## [Ce(C5H7O2)(H2O)7]²⁺ dissolved in water, tricapped trigonal prismatic, doublet, ligand bound by 2 carbonyl O; ligand, in any protonation state: acetylacetonate
ωB97M-V/SMD//B3LYP-D4 with no outer waters results
Ce charge in Knizia's intrinsic atomic orbital scheme: 1.41 e
intrinsic atomic orbital charge on the acetylacetonate ligand: -0.45 e
average intrinsic atomic orbital (IAO) charge per coordinated water molecule: 0.15 e
IAO partial charge of the most positively charged hydrogen atom: 0.425 e
Ce spin population: 1.01

## hydrolysis of the Ge–Si bond in the SiGe cluster model GeH2(OH)-SiH3 by H2O in aqueous solution, direct pathway with no adduct intermediate, in pure water, 3 extra water molecules treated explicitly
DLPNO-CCSD(T)/CBS//B3LYP-D4 plus ωB97M-V/SMD solvation results
remark: this method missed its lab check; the change with temperature is unreliable; ωB97M-V's barriers for Ge and SiGe are far above those from measured etch rates
log10 k (Eyring, per bond, k in s⁻¹, 80 °C, pure water): -15.3
log10 k (Eyring, per bond, k in s⁻¹, 160 °C, pure water): -11.5